We ran r2SCAN meta-GGA on La2CoN2 (I4/mmm, No. 139) (remark: the magnetic order is undecided) and found that its net spin moment is 0.00 μB/atom.